PBEsol run on LuInC3N6 (R3, No. 146) finished: strong-absorption edge at α = 10 × 10⁴ cm⁻¹ = 3.307 eV, reflectance R at λ = 589 nm = 15.25 %, n at 589 nm = 2.281, Im(ñ) at 589 nm = 0.000, n at 193 nm = 1.831, Im(ñ) at 193 nm = 1.235
mTASK run on Sr2HfPtO6 (Fm-3m), at 10 GPa finished: strong-absorption edge at α = 10 × 10⁴ cm⁻¹ = 5.002 eV, reflectance R at λ = 589 nm = 13.03 %, n at 589 nm = 2.130, Im(ñ) at 589 nm = 0.000, n at 193 nm = 2.603, Im(ñ) at 193 nm = 1.132
Hartree-Fock run on Li2CuSbS4 (Pc, No. 7) finished: strong-absorption edge at α = 10 × 10⁴ cm⁻¹ = 9.127 eV, reflectance R at λ = 589 nm = 8.536 %, n at 589 nm = 1.825, Im(ñ) at 589 nm = 0.000, n at 193 nm = 2.000, Im(ñ) at 193 nm = 0.000
PBEsol run on Zr4Au4AlGa3 (P-43m), +3% uniaxial strain along [001], other dimensions held finished: strong-absorption edge at α = 10 × 10⁴ cm⁻¹ = 1.191 eV, reflectance R at λ = 589 nm = 55.12 %, n at 589 nm = 5.228, Im(ñ) at 589 nm = 2.794, n at 193 nm = 1.473, Im(ñ) at 193 nm = 2.002
r²SCAN+D3(BJ) run on In6TeSe2S3 (P3m1, No. 156) finished: strong-absorption edge at α = 10 × 10⁴ cm⁻¹ = 2.747 eV, reflectance R at λ = 589 nm = 26.09 %, n at 589 nm = 3.080, Im(ñ) at 589 nm = 0.150, n at 193 nm = 1.486, Im(ñ) at 193 nm = 1.834
AM05 run on Au2GaAsSe4 (I-4, No. 82) finished: strong-absorption edge at α = 10 × 10⁴ cm⁻¹ = 1.011 eV, reflectance R at λ = 589 nm = 41.08 %, n at 589 nm = 2.868, Im(ñ) at 589 nm = 2.124, n at 193 nm = 1.858, Im(ñ) at 193 nm = 2.010
r²SCANh run on CuScS2 (P-4m2, No. 115), on the lattice of CuInS2 finished: strong-absorption edge at α = 10 × 10⁴ cm⁻¹ = 2.938 eV, reflectance R at λ = 589 nm = 23.82 %, n at 589 nm = 2.907, Im(ñ) at 589 nm = 0.000, n at 193 nm = 2.024, Im(ñ) at 193 nm = 1.349
PBEsol run on LiAgAl2Sn2Se8 (Imm2, No. 44), +1.5% uniaxial strain along [001], other dimensions held finished: strong-absorption edge at α = 10 × 10⁴ cm⁻¹ = 2.091 eV, reflectance R at λ = 589 nm = 29.53 %, n at 589 nm = 3.306, Im(ñ) at 589 nm = 0.473, n at 193 nm = 1.603, Im(ñ) at 193 nm = 2.076
r²SCAN run on Cs6BiSbTe6 (R3m, No. 160) finished: strong-absorption edge at α = 10 × 10⁴ cm⁻¹ = 2.527 eV, reflectance R at λ = 589 nm = 22.62 %, n at 589 nm = 2.781, Im(ñ) at 589 nm = 0.283, n at 193 nm = 1.277, Im(ñ) at 193 nm = 1.534
DD-RSH-CAM run on Y2ZnSnO6 (C2/m, No. 12) finished: strong-absorption edge at α = 10 × 10⁴ cm⁻¹ = 7.096 eV, reflectance R at λ = 589 nm = 9.392 %, n at 589 nm = 1.884, Im(ñ) at 589 nm = 0.000, n at 193 nm = 2.228, Im(ñ) at 193 nm = 0.036
PBEsol run on Ga4TiO8 (C2/m), +1.5% shear strain between [001] and [010] finished: strong-absorption edge at α = 10 × 10⁴ cm⁻¹ = 3.589 eV, reflectance R at λ = 589 nm = 15.13 %, n at 589 nm = 2.273, Im(ñ) at 589 nm = 0.000, n at 193 nm = 2.139, Im(ñ) at 193 nm = 0.741
LAK run on Li3AsO4 (P-43n, No. 218), -3% biaxial strain in the (001) plane finished: strong-absorption edge at α = 10 × 10⁴ cm⁻¹ = 6.137 eV, reflectance R at λ = 589 nm = 6.814 %, n at 589 nm = 1.706, Im(ñ) at 589 nm = 0.000, n at 193 nm = 2.097, Im(ñ) at 193 nm = 0.238
GW (G0W0 from r²SCAN) run on ordered Sr0.5Ca0.5Se2 (P4/nbm, No. 125) finished: strong-absorption edge at α = 10 × 10⁴ cm⁻¹ = 3.572 eV, reflectance R at λ = 589 nm = 19.07 %, n at 589 nm = 2.550, Im(ñ) at 589 nm = 0.000, n at 193 nm = 2.361, Im(ñ) at 193 nm = 1.425
mBJ run on Ca2OsBiO6 (R-3, No. 148), -3% biaxial strain in the (0001) plane finished: strong-absorption edge at α = 10 × 10⁴ cm⁻¹ = 2.313 eV, reflectance R at λ = 589 nm = 21.36 %, n at 589 nm = 2.691, Im(ñ) at 589 nm = 0.256, n at 193 nm = 2.065, Im(ñ) at 193 nm = 1.081
evGW0@PBEsol run on HfSn2PtS8 (P3m1, No. 156), +3.6% biaxial strain in the (0001) plane, other dimensions held finished: strong-absorption edge at α = 10 × 10⁴ cm⁻¹ = 2.220 eV, reflectance R at λ = 589 nm = 30.82 %, n at 589 nm = 3.480, Im(ñ) at 589 nm = 0.231, n at 193 nm = 2.495, Im(ñ) at 193 nm = 1.835
SCAN+rVV10 run on CuCNO (P63mc, No. 186) finished: strong-absorption edge at α = 10 × 10⁴ cm⁻¹ = 3.388 eV, reflectance R at λ = 589 nm = 13.54 %, n at 589 nm = 2.164, Im(ñ) at 589 nm = 0.002, n at 193 nm = 1.782, Im(ñ) at 193 nm = 0.981
r²SCAN run on SrCrO4 (Pnma, No. 62), on the lattice of BaCrO4 finished: strong-absorption edge at α = 10 × 10⁴ cm⁻¹ = 2.914 eV, reflectance R at λ = 589 nm = 16.34 %, n at 589 nm = 2.357, Im(ñ) at 589 nm = 0.000, n at 193 nm = 2.300, Im(ñ) at 193 nm = 1.332; vs experiment: unstrained SrCrO4 (P21/c): refractive index = 2.01
HSE06 run on AuGaSe2 (P42/m, No. 84) finished: strong-absorption edge at α = 10 × 10⁴ cm⁻¹ = 4.072 eV, reflectance R at λ = 589 nm = 14.35 %, n at 589 nm = 2.219, Im(ñ) at 589 nm = 0.000, n at 193 nm = 2.371, Im(ñ) at 193 nm = 1.441
BEEF-vdW run on Ag3GeF7 (R3m, No. 160) finished: strong-absorption edge at α = 10 × 10⁴ cm⁻¹ = 3.333 eV, reflectance R at λ = 589 nm = 9.652 %, n at 589 nm = 1.891, Im(ñ) at 589 nm = 0.120, n at 193 nm = 1.782, Im(ñ) at 193 nm = 0.344
r²SCAN+D3(BJ) run on Lu2Se3 (R-3m) finished: strong-absorption edge at α = 10 × 10⁴ cm⁻¹ = 2.947 eV, reflectance R at λ = 589 nm = 22.86 %, n at 589 nm = 2.832, Im(ñ) at 589 nm = 0.000, n at 193 nm = 2.086, Im(ñ) at 193 nm = 1.747
r²SCAN run on BaAl2HfO6 (R-3, No. 148) finished: strong-absorption edge at α = 10 × 10⁴ cm⁻¹ = 6.029 eV, reflectance R at λ = 589 nm = 8.206 %, n at 589 nm = 1.803, Im(ñ) at 589 nm = 0.000, n at 193 nm = 2.278, Im(ñ) at 193 nm = 0.368
PBEsol run on MgHgGe2P4 (I-4, No. 82), +1.2% uniaxial strain along [001] finished: strong-absorption edge at α = 10 × 10⁴ cm⁻¹ = 1.775 eV, reflectance R at λ = 589 nm = 45.60 %, n at 589 nm = 4.476, Im(ñ) at 589 nm = 1.711, n at 193 nm = 1.449, Im(ñ) at 193 nm = 2.415
r²SCAN+rVV10 run on CsMg3ZnPAs2 (Pmm2), -1.5% biaxial strain in the (010) plane, other dimensions held finished: strong-absorption edge at α = 10 × 10⁴ cm⁻¹ = 2.743 eV, reflectance R at λ = 589 nm = 27.48 %, n at 589 nm = 3.197, Im(ñ) at 589 nm = 0.136, n at 193 nm = 1.211, Im(ñ) at 193 nm = 2.131
TPSS run on zircon-type ScVO4 (I41/amd), -3.6% uniaxial strain along [001] finished: strong-absorption edge at α = 10 × 10⁴ cm⁻¹ = 3.852 eV, reflectance R at λ = 589 nm = 17.72 %, n at 589 nm = 2.454, Im(ñ) at 589 nm = 0.000, n at 193 nm = 2.533, Im(ñ) at 193 nm = 1.606
HSE06 run on Be6CdHgS8 (F-43m) finished: strong-absorption edge at α = 10 × 10⁴ cm⁻¹ = 4.524 eV, reflectance R at λ = 589 nm = 16.30 %, n at 589 nm = 2.354, Im(ñ) at 589 nm = 0.000, n at 193 nm = 3.064, Im(ñ) at 193 nm = 0.758
GW (G0W0 from HSE06) run on chalcopyrite CuBSe2 (I-42d) finished: strong-absorption edge at α = 10 × 10⁴ cm⁻¹ = 3.362 eV, reflectance R at λ = 589 nm = 25.68 %, n at 589 nm = 3.054, Im(ñ) at 589 nm = 0.000, n at 193 nm = 2.622, Im(ñ) at 193 nm = 1.150
r²SCAN+rVV10 run on Bi3GaS3Te3 (Pm, No. 6), -1.2% biaxial strain in the (001) plane finished: strong-absorption edge at α = 10 × 10⁴ cm⁻¹ = 1.764 eV, reflectance R at λ = 589 nm = 46.81 %, n at 589 nm = 4.940, Im(ñ) at 589 nm = 1.365, n at 193 nm = 0.963, Im(ñ) at 193 nm = 1.614
r²SCAN run on YbZnSbF (P4/nmm) finished: strong-absorption edge at α = 10 × 10⁴ cm⁻¹ = 2.586 eV, reflectance R at λ = 589 nm = 33.03 %, n at 589 nm = 3.703, Im(ñ) at 589 nm = 0.022, n at 193 nm = 0.569, Im(ñ) at 193 nm = 1.952
PBEsol run on Ni2In-type CaH2 (P63/mmc), started as P63/mmc finished: strong-absorption edge at α = 10 × 10⁴ cm⁻¹ = 2.244 eV, reflectance R at λ = 589 nm = 24.97 %, n at 589 nm = 2.982, Im(ñ) at 589 nm = 0.202, n at 193 nm = 1.267, Im(ñ) at 193 nm = 1.498
HSE06 run on Co2CrGaO6 (R3, No. 146) finished: strong-absorption edge at α = 10 × 10⁴ cm⁻¹ = 2.972 eV, reflectance R at λ = 589 nm = 29.82 %, n at 589 nm = 3.406, Im(ñ) at 589 nm = 0.000, n at 193 nm = 2.056, Im(ñ) at 193 nm = 1.242
HSE06 run on RbKCdO2 (I4mm, No. 107), +3% biaxial strain in the (001) plane finished: strong-absorption edge at α = 10 × 10⁴ cm⁻¹ = 4.215 eV, reflectance R at λ = 589 nm = 7.544 %, n at 589 nm = 1.757, Im(ñ) at 589 nm = 0.000, n at 193 nm = 1.577, Im(ñ) at 193 nm = 1.250
HSE06 run on cinnabar CdTe (remark: doubtful) finished: strong-absorption edge at α = 10 × 10⁴ cm⁻¹ = 2.737 eV, reflectance R at λ = 589 nm = 32.72 %, n at 589 nm = 3.651, Im(ñ) at 589 nm = 0.273, n at 193 nm = 1.413, Im(ñ) at 193 nm = 2.393; vs experiment: CdTe (F-43m): refractive index = 2.69 (at 10000 nm, 298 K)